Computed values

electron-impact dissociative attachment of CHFBr2 gas forming CHFBr and Br⁻; B2GP-PLYP-D3(BJ)//ωB97X-D3(BJ) (remark: not checked against measurements); 0 K thermochemical limit for the reaction -0.55 eV
gas-phase EI fragmentation pathway GeH2Br2 + e⁻ → GeH2Br + Br⁺ + 2e⁻; PBE0-D3(BJ)//ωB97X-D3(BJ) (remark: not checked against measurements); 0 K thermochemical limit for the reaction 15.17 eV
gas-phase dissociative electron attachment e⁻ + Mo(NtBu)Cl → Mo(NtBu) + Cl⁻; B2GP-PLYP-D3(BJ)//ωB97X-D3(BJ) (remark: not checked against measurements; a ground state's spin is unsure; spin-contaminated); 0 K thermochemical limit for the reaction 1.55 eV
gas-phase ion-pair formation e⁻ + Sn(OH)(dmamp) → Sn(OH)⁻ + dmamp⁺ (rearranged) + e⁻, dmamp: 1-dimethylamino-2-methyl-2-propoxo; r2SCAN-D4//ωB97X-D3(BJ) (remark: not checked against measurements); 0 K thermochemical limit for the reaction 7.94 eV
gas-phase dissociative ionization e⁻ + TeMe(vinyl) → TeMe⁺ + C2H3 + 2 e⁻; PBE0-D3(BJ)//ωB97X-D3(BJ) (remark: not checked against measurements); 0 K thermochemical limit for the reaction 10.95 eV
SnF4⁻ + PH3 channel of dissociative attachment to SnF4(PH3) in the gas phase; PBE0-D3(BJ)//ωB97X-D3(BJ) (remark: not checked against measurements); 0 K thermochemical limit for the reaction -1.88 eV
gas-phase electron–Ga(O)H collision process yielding the GaH⁺ fragment ion, a neutral O atom and 2 free electrons; r2SCAN-D4//ωB97X-D3(BJ) (remark: not checked against measurements); 0 K thermochemical limit for the reaction 12.90 eV
gas-phase electron–GaFBr2 collision process yielding the GaFBr⁺ fragment ion, a neutral Br atom and 2 free electrons; PBE0-D3(BJ)//ωB97X-D3(BJ) (remark: not checked against measurements); 0 K thermochemical limit for the reaction 11.94 eV